Computed values

[DFT (r2SCAN)] GaZn3 (I4/mmm, No. 139): Im ε_inter at ħω = 0.5 eV = 68, Im ε_inter at ħω = 0.75 eV = 65, Im ε_inter at ħω = 1 eV = 32, Im ε_inter at ħω = 1.25 eV = 14, Im ε_inter at ħω = 1.5 eV = 8.9, Im ε_inter at ħω = 2 eV = 11
[r2SCAN+rVV10] BiInAg (Immm, No. 71): Im ε_inter at ħω = 3 eV = 11, Im ε_inter at ħω = 5 eV = 3.6
[DFT (r2SCAN)] Co5LaP2 (Immm, No. 71): Im ε_inter at ħω = 0.5 eV = 59, Im ε_inter at ħω = 0.75 eV = 51, Im ε_inter at ħω = 1 eV = 44, Im ε_inter at ħω = 1.25 eV = 38, Im ε_inter at ħω = 1.5 eV = 30, Im ε_inter at ħω = 2 eV = 20
[r2SCAN+rVV10] Y4PdTeSe2 (P2/m): Im ε_inter at ħω = 3 eV = 5.1, Im ε_inter at ħω = 5 eV = 7.8